DFT results

We ran DFT (PBEsol) on BaSrCa₂Sb₂O [I4mm] and found that its mh* (harmonic average over directions) is 0.188 mₑ, its Hill shear modulus is 29.38 GPa, its aggregate Young's modulus Y (VRH) is 72.32 GPa, its elastic tensor component C11 is 90.44 GPa and its elastic tensor component C12 is 32.78 GPa. When a neutral Seᵢ center in Li₂MnSnSe₄ [I4̄] (32-atom supercell, elemental reference states) is calculated with MACE-MPA-0 (machine-learned potential), the E_form is 1.2 eV. When an As(P) center in a sheet of NaAlP₂Se₆ (12.5% As doping) is calculated with HISS, the electron affinity is 3.6 eV. When a neutral V(As) center (site 2 of 2) in Ga₃PAsSb [P3m1] (36-atom supercell, elemental reference states) is calculated with DFT (PBEsol) (remark: doubtful), the E_form is 2.2 eV. When Rh₃Cu [I4/mmm] is calculated with PET-OMat-S (machine-learned potential), the Hill shear modulus is 87.49 GPa, the aggregate Young's modulus Y (VRH) is 231.6 GPa, the elastic tensor component C11 is 288.8 GPa, the elastic tensor component C12 is 186.5 GPa, the elastic tensor component C13 is 180.0 GPa and the elastic tensor component C33 is 294.8 GPa. We ran LAK on a neutral V(Nb) center in Ti₃Nb₂Al₂ [R3̄m] (28-atom supercell, elemental reference states) (remark: doubtful: it includes the strain energy of another functional's geometry) and found that its E_form is 1.7 eV. When a neutral V(Te) center (site 2 of 2) in Ge₆S₃SeTe₂ [Pm] (24-atom supercell, elemental reference states) is calculated with DFT (PBEsol), the E_form is 1.9 eV. We ran DFT (PBEsol) on the (100) surface plane of MgVGe [P4/nmm] (d_slab = 7.6 Å) and found that its DOS within ~0.2 eV of EF is 0.597 states/eV per atom. When a neutral Au(Pd) center in ScPdAuZn [F4̄3m] (32-atom supercell, elemental reference states) is calculated with AM05 (remark: doubtful: it includes the strain energy of another functional's geometry), the E_form is 0.2 eV. We ran DFT (r2SCAN) on a Sn(Ge) center in CdZnGeO₄ [I2₁2₁2₁] (site fraction 1/4) (remark: doubtful) and found that its substitutional energy is 1.1 eV. When Nb3Au [Pm-3n] is calculated with hybrid DFT (HSE06), the DOS within ~0.4 eV of EF is 1.040 states/eV per atom. When the (100) surface plane of Y₂Sc₂Ge₂N [I4/mmm] (d_slab = 8.5 Å) is calculated with DFT (r2SCAN), the calculated bandgap is 0.0 eV.